Simulation summary

formula  space group  system  method  remark  result
ordered Hf0.75Ti0.25O2  R-3m  at 12 gigapascals  PBEsol  -  mean electron mass 2.05 electron masses
MoAu3  Pmmn  -  SevenNet-0 (machine-learned potential)  doubtful: it relaxed to a cell whose proportions differ from the given one's by over 8%; without LO-TO splitting  top optical phonon 177 cm⁻¹
MgSnSe2  C2/m  -  B1WC  -  calculated smallest direct gap 1.406 eV
GeC  P-4m2  -  LDA+SOC  -  calculated band gap 0.00 eV